With DFT-PBEsol, we obtain for B2NAs in P-4m2 (-0.5% biaxial strain in the (110) plane) a volume of 9.4 Å³ per atom.